DFT results

r²SCAN+rVV10 predicts that CuZn(110) on Y2Si2O7(111) (thortveitite structure) has an equilibrium interface separation d_eq of 2.02 Å.
r²SCAN+rVV10 predicts that a Sr (001) coating on MgF2 (110) (rutile type) has an equilibrium interface separation d_eq of 2.22 Å.
r²SCAN+rVV10 predicts that a Sn (100) coating on YPO4 (100) (zircon type) has an equilibrium interface separation d_eq of 2.45 Å.
r²SCAN+rVV10 predicts that a Cr (110) coating on LaOBr (001) (matlockite type) has an equilibrium interface separation d_eq of 2.30 Å.
r²SCAN+rVV10 gives an Al3Sc (111) coating on PtCoO2 (01−12) (delafossite type) an equilibrium interface separation d_eq of 1.50 Å.
r²SCAN+rVV10 gives a Li (110) coating on CaO (001) (rock salt type) an equilibrium interface separation d_eq of 2.55 Å.
r²SCAN+rVV10 predicts that a Cd (0001) coating on Sr-terminated SrZrO3 (101) (orthorhombic perovskite type) has an equilibrium interface separation d_eq of 2.83 Å.
r²SCAN+rVV10 gives Ca(001) on HfSiO4(100) (zircon structure) an equilibrium interface separation d_eq of 1.47 Å.
r²SCAN+rVV10 gives Co(0001) on BeAl2O4(100) (olivine structure) an equilibrium interface separation d_eq of 1.94 Å.
r²SCAN+rVV10 gives a Ni (001) coating on LiCl (110) (rock salt type) an equilibrium interface separation d_eq of 2.24 Å.
r²SCAN+rVV10 predicts that a Pt (001) coating on Al2O3 (01−12) (corundum structure) has an equilibrium interface separation d_eq of 2.05 Å.
r²SCAN+rVV10 predicts that a Ni (001) coating on HfSiO4 (100) (zircon type) has an equilibrium interface separation d_eq of 1.65 Å.
r²SCAN+rVV10 predicts that a Nb (110) coating on TiO2-terminated SrTiO3 (001) (cubic perovskite type) has an equilibrium interface separation d_eq of 1.14 Å.
r²SCAN+rVV10 gives a Nb (110) coating on W2C (111) (ζ-Fe2N type) an equilibrium interface separation d_eq of 1.71 Å.
r²SCAN+rVV10 predicts that a Hf (0001) coating on SnO (001) (litharge type) has an equilibrium interface separation d_eq of 2.55 Å.
r²SCAN+rVV10 predicts that Pd(111) on YOF(0001) (rhombohedral oxyfluoride structure) has an equilibrium interface separation d_eq of 2.43 Å.
r²SCAN+rVV10 gives an In (101) coating on O-terminated PtCoO2 (01−11) (delafossite type) an equilibrium interface separation d_eq of 1.15 Å.
r²SCAN+rVV10 gives a Rh (001) coating on KTaO3 (110) (cubic perovskite type) an equilibrium interface separation d_eq of 1.56 Å.
r²SCAN+rVV10 predicts that a Ta (110) coating on TiSi (110) (FeB type) has an equilibrium interface separation d_eq of 1.71 Å.
r²SCAN+rVV10 gives a W (110) coating on YVO4 (110) (zircon type) an equilibrium interface separation d_eq of 1.39 Å.
r²SCAN+rVV10 gives a Ti (0001) coating on WC-terminated W2C (110) (ζ-Fe2N type) an equilibrium interface separation d_eq of 1.35 Å.
r²SCAN+rVV10 predicts that a Ni (001) coating on BaWO4 (101) (scheelite type) has an equilibrium interface separation d_eq of 2.09 Å.
r²SCAN+rVV10 gives an Au (111) coating on AlF3 (11−20) (rhombohedral trifluoride type) an equilibrium interface separation d_eq of 2.91 Å.
r²SCAN+rVV10 gives a RuAl (110) coating on ScN (001) (rock salt type) an equilibrium interface separation d_eq of 2.32 Å.
r²SCAN+rVV10 gives an Ag (111) coating on Al2O3 (100) (β-gallia structure) an equilibrium interface separation d_eq of 2.89 Å.
r²SCAN+rVV10 predicts that a Zn (0001) coating on SiC (11−20) (4H structure) has an equilibrium interface separation d_eq of 2.20 Å.
r²SCAN+rVV10 predicts that a Pb (111) coating on Li3PO4 (110) (lithiophosphate type) has an equilibrium interface separation d_eq of 2.94 Å.
r²SCAN+rVV10 predicts that a Ni (001) coating on Si3N4 (0001) (β-silicon nitride structure) has an equilibrium interface separation d_eq of 1.48 Å.
r²SCAN+rVV10 gives Ti(0001) on BN(110) (zinc blende structure) an equilibrium interface separation d_eq of 1.77 Å.
r²SCAN+rVV10 predicts that a Cu (111) coating on Si3N4 (0001) (α-silicon nitride structure) has an equilibrium interface separation d_eq of 1.65 Å.
r²SCAN+rVV10 predicts that a Pd (111) coating on SrO (110) (rock salt type) has an equilibrium interface separation d_eq of 2.37 Å.
r²SCAN+rVV10 predicts that Co(0001) on PbWO4(001) (scheelite structure) has an equilibrium interface separation d_eq of 1.59 Å.